{"formula": "monoclinic Pb3 Se2 Sn1 Te2", "sg": "Cm, monoclinic", "case": "(010) surface, film 11.0 angstroms in thickness", "xc": "PBEsol", "specific surface energy [J m-2]": 0.4}
{"formula": "Ag2Cu3", "sg": "R-3m", "case": "(10-11) surface, 7.0 Å film", "xc": "vdW-DF-cx", "remark": "doubtful: it includes the strain energy of another functional's geometry", "specific surface energy [J m-2]": 1.6}
{"formula": "rhombohedral Al1 Pd1 Sr2", "sg": "R3m, rhombohedral", "case": "(11-20) surface, film 17.4 angstroms in thickness", "xc": "r2SCAN", "specific surface energy [J m-2]": 0.6}
{"formula": "Si4CGe3", "sg": "P3m1", "case": "(11-20) surface, 7.4 Å film", "xc": "MACE-MPA-0 (machine-learned potential)", "specific surface energy [J m-2]": 0.6}
{"formula": "rhombohedral Co2 Ni2 Pt1", "sg": "R-3m, rhombohedral", "case": "(10-11) surface, film 6.7 angstroms in thickness", "xc": "PET-OMat-S (machine-learned potential)", "specific surface energy [J m-2]": 2.2}
{"formula": "HfTaCN", "sg": "P3m1", "case": "(11-20) surface, 7.7 Å film", "xc": "r2SCAN", "specific surface energy [J m-2]": 3.2}
{"formula": "rutile CrO2", "sg": "P42/mnm, tetragonal", "case": "(100) surface, film 8.8 angstroms in thickness", "xc": "PET-OMat-S (machine-learned potential)", "specific surface energy [J m-2]": 1.2}
{"formula": "Pt2B", "sg": "Fddd", "case": "(010) surface, 6.4 Å film", "xc": "r²SCAN+SOC", "remark": "doubtful: it includes the strain energy of another functional's geometry", "specific surface energy [J m-2]": 1.6}
{"formula": "ZrMnPt2", "sg": "I4/mmm", "case": "(100) surface, 8.0 Å film", "xc": "r2SCAN", "specific surface energy [J m-2]": 1.8}
{"formula": "Ag2Zn2TeO6", "sg": "C2/m", "case": "(010) surface, 13.8 Å film", "xc": "PBEsol", "specific surface energy [J m-2]": 0.6}
{"formula": "tetragonal Bi1 Y1 Zr1", "sg": "I4/mmm, tetragonal", "case": "(100) surface, film 6.4 angstroms in thickness", "xc": "r²SCAN+SOC", "remark": "doubtful: it includes the strain energy of another functional's geometry", "specific surface energy [J m-2]": 1.3}
{"formula": "orthorhombic Au4 Ge1 Zn1", "sg": "Fddd, orthorhombic", "case": "(100) surface, film 9.4 angstroms in thickness", "xc": "PBEsol", "specific surface energy [J m-2]": 0.6}
{"formula": "orthorhombic Ir1 O1 Y3", "sg": "Cmcm, orthorhombic", "case": "(100) surface, film 7.3 angstroms in thickness", "xc": "HSE06", "remark": "doubtful: it includes the strain energy of another functional's geometry", "specific surface energy [J m-2]": 1.1}
{"formula": "BeO", "sg": "F-43m", "case": "(110) surface, 8.1 Å film", "xc": "r2SCAN", "specific surface energy [J m-2]": 1.7}
{"formula": "monoclinic Fe2 Ir1 Rh6", "sg": "C2/m, monoclinic", "case": "(001) surface, film 12.9 angstroms in thickness", "xc": "r2SCAN", "specific surface energy [J m-2]": 2.2}
{"formula": "tetragonal Bi2 Ca2 S1 Sr2", "sg": "I4/mmm, tetragonal", "case": "(100) surface, film 10.3 angstroms in thickness", "xc": "PBEsol", "specific surface energy [J m-2]": 0.6}
{"formula": "Nb5Bi", "sg": "Cmmm", "case": "(100) surface, 4.6 Å film", "xc": "r2SCAN", "specific surface energy [J m-2]": 1.7}
{"formula": "TiPt8", "sg": "I4/mmm", "case": "(100) surface, 12.4 Å film", "xc": "PBEsol", "specific surface energy [J m-2]": 2.5}
{"formula": "monoclinic Ge2 Mo1 Si4 Ta2", "sg": "C2, monoclinic", "case": "(001) surface, film 13.2 angstroms in thickness", "xc": "r²SCAN+SOC", "remark": "doubtful: it includes the strain energy of another functional's geometry", "specific surface energy [J m-2]": 2.0}
{"formula": "tetragonal Ca1 Pb1", "sg": "P4/mmm, tetragonal", "case": "(110) surface, film 12.6 angstroms in thickness", "xc": "LDA", "remark": "doubtful: it includes the strain energy of another functional's geometry", "specific surface energy [J m-2]": 0.7}
{"formula": "orthorhombic Na2 Pt1 S2", "sg": "Immm, orthorhombic", "case": "(010) surface, film 9.9 angstroms in thickness", "xc": "LDA", "remark": "doubtful: it includes the strain energy of another functional's geometry", "specific surface energy [J m-2]": 0.6}
{"formula": "NiAs-type IrSn", "sg": "P63/mmc, hexagonal", "case": "(110) surface, film 10.4 angstroms in thickness", "xc": "PET-OMAD-S (machine-learned potential)", "specific surface energy [J m-2]": 1.3}
{"formula": "orthorhombic Ge2 La1 Pd1", "sg": "Cmcm, orthorhombic", "case": "(001) surface, film 8.8 angstroms in thickness", "xc": "HSE06", "remark": "doubtful: it includes the strain energy of another functional's geometry", "specific surface energy [J m-2]": 1.0}
{"formula": "RbLiSe", "sg": "P4/nmm", "case": "(100) surface, 20.5 Å film", "xc": "PBEsol", "specific surface energy [J m-2]": 0.4}
{"formula": "trigonal Cd2 P2 Ra1", "sg": "P-3m1, trigonal", "case": "(11-20) surface, film 8.8 angstroms in thickness", "xc": "BEEF-vdW", "remark": "doubtful: it includes the strain energy of another functional's geometry", "specific surface energy [J m-2]": 0.6}
{"formula": "trigonal C2 Hf2 N1 Zr1", "sg": "P3m1, trigonal", "case": "(11-20) surface, film 9.8 angstroms in thickness", "xc": "MACE-MPA-0 (machine-learned potential)", "specific surface energy [J m-2]": 3.0}
{"formula": "monoclinic Sb5 Se1 Y6", "sg": "C2/m, monoclinic", "case": "(010) surface, film 12.8 angstroms in thickness", "xc": "PBEsol", "specific surface energy [J m-2]": 1.2}
{"formula": "orthorhombic Hf1 O8 Si1 Ti2", "sg": "Imm2, orthorhombic", "case": "(010) surface, film 9.7 angstroms in thickness", "xc": "SevenNet-0 (machine-learned potential)", "specific surface energy [J m-2]": 0.9}
{"formula": "tetragonal Sn1 Ti2 Zn1", "sg": "I4/mmm, tetragonal", "case": "(100) surface, film 8.0 angstroms in thickness", "xc": "MACE-MPA-0 (machine-learned potential)", "specific surface energy [J m-2]": 1.4}
{"formula": "Ba2Pt2Al", "sg": "R-3m", "case": "(10-11) surface, 15.0 Å film", "xc": "HSE06", "remark": "doubtful: it includes the strain energy of another functional's geometry", "specific surface energy [J m-2]": 0.7}
{"formula": "hexagonal Bi2 Pt1 Sr6", "sg": "P-62m, hexagonal", "case": "(10-10) surface, film 15.2 angstroms in thickness", "xc": "PET-OMat-S (machine-learned potential)", "specific surface energy [J m-2]": 0.3}
{"formula": "cubic In1 Rh4 Se8", "sg": "F-43m, cubic", "case": "(001) surface, film 15.8 angstroms in thickness", "xc": "PBEsol", "specific surface energy [J m-2]": 0.4}